DFT results

| Formula | Space group | Case | Method | Remark | Surface formation energy [J m-2] |
|---|---|---|---|---|---|
| Li16Cu3Ag4AuSb8 | P-4m2 | (110) facet | r2SCAN+rVV10 | - | 0.88 |
| W3Ge | Pm-3n | (211) facet | r²SCAN | - | 2.44 |
| Ba3SbN | P63/mmc | (10-13) surface | r²SCAN | may be polar | 0.55 |
| K2GeH3 | P3m1 | (0001) facet | r²SCAN | - | 0.19 |
| Ag2PdO3 | P63cm | (11-21) facet | r²SCAN | may be polar | 0.88 |
| MgZrOsSn | F-43m | (310) facet | r²SCAN | - | 1.47 |
| ThIrSb3 | Pbcm | (110) surface | r²SCAN | - | 0.78 |
| KCu2Se2 | I4/mmm | (001) facet | r2SCAN+rVV10 | - | 0.44 |